Computed values

Cu (Fm-3m), solute Sb on the (111) surface, unreconstructed, with the A step (close-packed, with a square microfacet), on the vicinal (557) surface with terraces 12.4 Å wide, one Sb per 7.6 Å of step, with Sb in place of a step-edge Cu atom by GGA-PBEsol (remark: converged only to about 0.04 eV) → work function change relative to the clean surface 0.04 eV
aminated monoclinic HfO2(001), with 3.8 bridging NH2 and 3.8 bridging OH per nm², Mo atom (in F5Mo; bonded to 5 F, and to O of the surface) of reacted MoF6 (split into F5Mo (on O) and F (on Hf)), coverage 0.95 per nm² by PBEsol ΔSCF on r2SCAN+rVV10 geometries (remark: not checked against measurements; the surface is metastable, as it has a lower form; other products may be lower; less sure, as electrons probably drifted into a level that the hole pulls down; less sure for a transition metal in a compound) → ΔEB(Mo 3d5/2) relative to Mo bound to 6 F in MoF6(g) -5.06 eV
clean C54-TiSi2(001) slab, surface Ti atom (bonded to 7 Si, and to F of the adsorbate; 0.1 Å above the adsorbate-free surface's top heavy atom) beside reacted SF4 (split into S (on Si and Ti), 3 × F (on Ti) and F (on Si and Ti)), coverage = 0.64/nm2 by PBEsol ΔSCF on r2SCAN+rVV10 geometries (remark: its lab check passed, but had no case like this; the thin slab distorts; the surface is metastable, as it has a lower form; other products may be lower) → Ti 2p3/2 relative binding energy (substrate line set to zero) 1.09 eV
bare W(110), ordered monolayer of the carboxylic acid C11H5F17O2 (R-COOH → RCOO* + ½ H2, R = 1H,1H,2H,2H-perfluorodecyl) by BEEF-vdW on rev-vdW-DF2 geometries (remark: this kind of calculation missed its lab check; at one density or more, a carboxylate has bent over, and binds through its carbon too) → surface coverage that minimizes the energy per molecule (out of 2.36, 2.83 and 3.54) 3.54 molecules/nm²
Ga2O3 in the amorphous phase, Ga atom (neighbours O at 1.80, 1.82, 1.85 and 1.92 Å; nearest metal Ga at 2.93 Å; 2.25 Å from the defect) at an O vacancy with one H 2.1 Å away (charge 0; as H on metal; the missing O was bonded to 3 Ga; the metals nearest to the vacant site are Ga at 1.1 Å, Ga at 1.8 Å, Ga at 3.0 Å, Ga at 3.5 Å and Ga at 3.7 Å) by HSE06 on r2SCAN geometries (remark: a learned potential made the glass; this form is never the stable one in HSE06) → s-projected atomic spin population (PAW sphere) -0.001 electrons, p spin population ρp inside the atom's PAW sphere -0.001 electrons, l = 2 spin population in the atom's PAW augmentation sphere 0.003 electrons
P atom dissolved interstitially in amorphous Ru37Ta37N26, relaxation started from the biggest holes in the network, averaged over sites by r²SCAN (remark: a learned potential made the glass) → QTAIM charge of P at the saddle point of the hop with the smallest migration barrier -0.67 e, volume enclosed by the zero-flux surfaces around P at the lowest-barrier hop's saddle point 16.4 Å^3, m_P at the transition state (TS) of the lowest-barrier hop 0 μB, first-neighbor distance of P at the saddle of the hop with the lowest activation energy 2.19 Å
amorphous In-Ga oxide (In:Ga = 1:2), Ga atom (bonded to 6 O; to 5 O without the defect; 2.54 Å from the defect) at interstitial H (charge -1; as a hydroxyl; nearest metals In at 2.5 Å, In at 2.5 Å, Ga at 2.5 Å, Ga at 2.6 Å and In at 2.6 Å) by LAK on r2SCAN geometries (remark: such values missed their lab check; a learned potential made the glass; metals trap two of the electrons, and in HSE06 such forms are almost never as stable as charge +1) → ⁷¹Ga quadrupolar coupling constant C_Q -9.8 MHz
4H-SiC(0001):H (1 ML H on the top Si layer) after substitution of 1.0 H nm⁻² by Cl, in-plane supercell area: 0.98 nm2 by HSE06//r2SCAN+rVV10 (remark: on the hexagonally stacked one of this polytype's two terraces; r2SCAN+rVV10 missed its lab check on level shifts) → highest occupied state of the slab's upper half relative to the vacuum level -6.93 eV, CBM of the slab's upper half vs. vacuum -3.27 eV
monoclinic ZrO2 (P2_1/c), substitutional Tc impurity at the Zr site (Tc_Zr), total spin moment of 1 μB in the +2 charge state and 2 μB in the +1 charge state by HISS (remark: the host also self-traps holes; such values missed their lab check) → vertical emission energy for radiative capture of a hole by the defect in charge state +1 0.28 eV, vertical excitation energy from the VBM to the defect level, initial charge state +2 2.46 eV
an extra Y atom in amorphous SiOCN with 11% H, mean over cells' lowest sites by r²SCAN (remark: not checked against measurements; the glass is a bond-switching model) → transition level (3+/1+) above Ev 0.98 eV
Ni3Si (Pm-3m), substitutional Pt impurity at the Ni site (Pt_Ni), rich limits from the elemental reference phases or the onset of spontaneous vacancy formation, neglecting secondary compound phases by optB86b-vdW on r2SCAN geometries (remark: not checked against measurements) → Pt impurity formation energy in the Ni-rich limit, referenced to bulk Pt 0.20 eV, Pt impurity formation energy in the Si-rich limit, referenced to bulk Pt -0.40 eV
an extra W atom in amorphous Ta3N5, charge +4, Fermi level at mid-gap, mean over cells' lowest sites by HSE06 on r2SCAN geometries (remark: not checked against measurements; a learned potential made the glass; charge or spin leaves the guest in some cells; the glass settled further in some cells; an electronic state is unsure) → solution energy relative to an isolated W atom -11.70 eV
AlF3, recoiling F atom, α-AlF3 structure, bonded to 2 Al, 176-atom cell at 0 K, kicked along [-0.58 -0.37 0.94 1], 82° from pointing at a bonded neighbour, on a line that passes 0.9 Å from the F atom 2.8 Å ahead by r2SCAN molecular dynamics (remark: not checked against measurements; from the kinematics of one head-on collision with a free atom) → minimum hydrogen ion kinetic energy to reach the recoil threshold for any stable defect 94.1 eV, minimum helium ion kinetic energy to reach the recoil threshold for any stable defect 31.3 eV, minimum boron ion kinetic energy to reach the recoil threshold for any stable defect 19.5 eV, minimum fluorine ion kinetic energy to reach the recoil threshold for any stable defect 18.0 eV, minimum argon ion kinetic energy to reach the recoil threshold for any stable defect 20.6 eV, minimum arsenic ion kinetic energy to reach the recoil threshold for any stable defect 27.9 eV
cubic CdTe, substitutional Sn impurity at the Cd site (Sn_Cd), most stable configuration of each charge state by HSE (remark: not checked against measurements) → diagonal component of the isotropic elastic dipole tensor, P11 = P22 = P33 (charge state 0, positive for lattice expansion) 5.1 eV
beryllium at the Σ5 (210)[001] symmetric tilt grain boundary in bcc molybdenum, areal solute density 1/0.89 nm⁻² by r²SCAN (remark: not checked against measurements) → energy change on moving the solute from a substitutional site in bulk Mo to its most stable site on either fracture surface -1.53 eV
In-Zn-O in the amorphous phase (In:Zn at. ratio 1:2), Zn atom (bonded to 4 O; 3.23 Å from the defect) at an O vacancy with one H 2.9 Å away (charge -1; as H on metal; the missing O was bonded to 4 Zn; the metals nearest to the vacant site are Zn at 1.5 Å, Zn at 1.6 Å, Zn at 1.8 Å, Zn at 2.3 Å and Zn at 3.2 Å) by r²SCAN (remark: such values missed their lab check; a learned potential made the glass; it may ionize in a larger cell; metals trap two of the electrons, and in HSE06 such forms are almost never as stable as charge +1) → ⁶⁷Zn quadrupolar coupling constant C_Q 35.2 MHz, EFG tensor asymmetry 0.21
HBr adsorbed on bare zinc-blende ZnS(110), coverage 0.82 per nm², reacted: split into Br (on Zn) and H (on S), 1 Br-H bond opened by ωB97M-V//r2SCAN+rVV10 (remark: the same calculation in r2SCAN+rVV10 missed its lab check; other products may be lower) → E_ads for reactive adsorption from the gas phase (negative if exothermic) -0.51 eV
BN (F-43m), Ta in an interstitial position (Ta_i), in the lowest-lying minimum on its diffusion path by HSE (remark: not checked against measurements) → V_rel (q = +2, EF = VBM) 25.4 Å^3, defect relaxation volume in charge state +2 at EF = E_CBM 26.5 Å^3
atomic F on the Al/Co-terminated CoAl(110) surface, the most weakly bound atom of an adsorbed layer of 4.4 F atoms/nm² (3 per cell), with the others left on the surface, most stable site by rev-vdW-DF2 → lowest of the three vibrational frequencies of F (host atoms fixed) 157 cm^-1, second lowest of the three F normal-mode frequencies in a rigid host 186 cm^-1, highest of the three F normal-mode frequencies in a rigid host 335 cm^-1
amorphous multicomponent oxide with In, Ga and Zn cations in a mole ratio of 1:2:1, Ga atom (bonded to 5 O; 2.65 Å from the defect) at interstitial H (charge +1; as a hydroxyl; nearest metals Zn at 2.2 Å, Zn at 2.6 Å, Ga at 2.7 Å, Ga at 2.8 Å and In at 2.9 Å) by r²SCAN (remark: such values missed their lab check; a learned potential made the glass) → ⁷¹Ga quadrupolar coupling constant C_Q -11.8 MHz, EFG tensor asymmetry 0.22
tetragonal GeO2, substitutional Ir impurity at the Ge site (Ir_Ge), charge 0, spin 1/2, about D2h symmetry, nucleus: O with 2 Ge at 1.86 to 1.89 Å and 1 Ir at 1.97 Å, 1.97 Å from the atom with the most spin, mean of 4 alike by r2SCAN on HSE06 geometries → ¹⁷O nuclear quadrupole coupling e²Qq/h 8.00 MHz, N↑ − N↓ in the atom's Voronoi cell 0.038 electrons
cubic zinc blende GaN with As replacing 4.17% of the anions, unstrained Ga48N46As2 supercell by r2SCAN+rVV10 (remark: not checked against measurements) → E − Ewz 14.2 meV per formula unit
substitutional P at the Ge dangling-bond position (2 Ge + 1 O back bonds) near GeO2/Ge(001), 0.8 Å deep in Ge, measured from interface 1 by HISS (remark: one site in one model; shallow levels aren't counted) → stable defect charge state q from VBM to CBM of Ge 0.00 e
uncovered (111) face of iridium, gain peak (mostly the antisymmetric deformation of CH3 bonded to Pt) in the infrared difference spectrum (after less before, reacting groups only, field normal to the surface, 20 cm-1 line width) of the step Pt(MeCp)Me3 → C9H15Pt* + H* (Pt(MeCp)Me3 dissociates at a C-H bond of the ring's methyl), slab model with a cell area of 1.0 nm² by r2SCAN+rVV10 (remark: not checked against measurements; the product may have lower forms) → IR intensity increase ΔI per cell, as one line of the same peak height 5.2 km/mol